Calculated properties

crystal & symmetry & theory & result \\
\hline
cubic TiNiRhSn & F-43m & r2SCAN & nearest neighbours (Ni–Sn) 2.69 Å; nearest neighbours (Ti–Ni) 2.69 Å; nearest neighbours (Ti–Rh) 2.69 Å \\
Na8Ti5O14 & P-1 & r2SCAN & nearest neighbours (Ti–O) 1.73 Å; nearest neighbours (Na–O) 2.25 Å \\